Simulation summary

SiH$_2$Cl$_2$(ads) on NiSi$_2$(111) with Si termination
functional: detailed balance with unit sticking on optB88-vdW//rev-vdW-DF2
remark: the same calculation in rev-vdW-DF2 missed its lab check on binding energies
common logarithm of the desorption rate coefficient k$_{des}$ in s⁻¹ at 200 °C: 11.5
common logarithm of the desorption rate coefficient k$_{des}$ in s⁻¹ at 300 °C: 12.1
common logarithm of the desorption rate coefficient k$_{des}$ in s⁻¹ at 400 °C: 12.5

TaCl$_3$(ads) on Al$_3$Ta(110) with Al termination
functional: detailed balance with unit sticking on optB88-vdW//rev-vdW-DF2
remark: the same calculation in rev-vdW-DF2 missed its lab check on binding energies
common logarithm of the desorption rate coefficient k$_{des}$ in s⁻¹ at 200 °C: -24.0
common logarithm of the desorption rate coefficient k$_{des}$ in s⁻¹ at 300 °C: -16.9
common logarithm of the desorption rate coefficient k$_{des}$ in s⁻¹ at 400 °C: -12.0

Al(CH$_3$)$_3$* on W(110)
functional: detailed balance with unit sticking on rev-vdW-DF2
remark: this method missed its lab check on binding energies; some starts fell apart, so it may be short-lived
common logarithm of the desorption rate coefficient k$_{des}$ in s⁻¹ at 200 °C: -0.7
common logarithm of the desorption rate coefficient k$_{des}$ in s⁻¹ at 300 °C: 2.8
common logarithm of the desorption rate coefficient k$_{des}$ in s⁻¹ at 400 °C: 5.2

Al(CH$_3$)$_2$Br(ads) on Al$_3$Ti(110) with Al termination
functional: detailed balance with unit sticking on optB88-vdW//rev-vdW-DF2
remark: the same calculation in rev-vdW-DF2 missed its lab check on binding energies; an adsorbate has partly split; some starts fell apart, so it may be short-lived
common logarithm of the desorption rate coefficient k$_{des}$ in s⁻¹ at 200 °C: 5.7
common logarithm of the desorption rate coefficient k$_{des}$ in s⁻¹ at 300 °C: 7.7
common logarithm of the desorption rate coefficient k$_{des}$ in s⁻¹ at 400 °C: 9.1

P(CH3)3 adsorbed on Al-terminated θ-CuAl2(001)
functional: detailed balance with unit sticking on r2SCAN+rVV10//rev-vdW-DF2
remark: the same calculation in rev-vdW-DF2 missed its lab check on binding energies
common logarithm of the desorption rate coefficient k$_{des}$ in s⁻¹ at 200 °C: 3.0
common logarithm of the desorption rate coefficient k$_{des}$ in s⁻¹ at 300 °C: 5.2
common logarithm of the desorption rate coefficient k$_{des}$ in s⁻¹ at 400 °C: 6.8

adsorbed AlH$_3$(N(CH$_3$)$_3$) on NiAl(110) with Al/Ni termination
functional: detailed balance with unit sticking on RPBE//rev-vdW-DF2
remark: the same calculation in rev-vdW-DF2 missed its lab check on binding energies
common logarithm of the desorption rate coefficient k$_{des}$ in s⁻¹ at 200 °C: 6.6
common logarithm of the desorption rate coefficient k$_{des}$ in s⁻¹ at 300 °C: 8.4
common logarithm of the desorption rate coefficient k$_{des}$ in s⁻¹ at 400 °C: 9.6

MoBr4 adsorbed on Mo/N-terminated β-Mo2N(001)
functional: detailed balance with unit sticking on rev-vdW-DF2
remark: this method missed its lab check on binding energies
common logarithm of the desorption rate coefficient k$_{des}$ in s⁻¹ at 200 °C: -45.0
common logarithm of the desorption rate coefficient k$_{des}$ in s⁻¹ at 300 °C: -33.9
common logarithm of the desorption rate coefficient k$_{des}$ in s⁻¹ at 400 °C: -26.1

Al centre with 3 CH$_3$CH(CH$_2$)CH$_3$ groups adsorbed at the Al/Ir-terminated (110) face of IrAl
functional: detailed balance with unit sticking on optB88-vdW//rev-vdW-DF2
remark: the same calculation in rev-vdW-DF2 missed its lab check on binding energies
common logarithm of the desorption rate coefficient k$_{des}$ in s⁻¹ at 200 °C: -1.5
common logarithm of the desorption rate coefficient k$_{des}$ in s⁻¹ at 300 °C: 2.2
common logarithm of the desorption rate coefficient k$_{des}$ in s⁻¹ at 400 °C: 4.7